Q: What does r2SCAN+rVV10 give for Na17CaMg18RhBi17 in Cm?
A: The energy of formation is -0.5 eV/atom.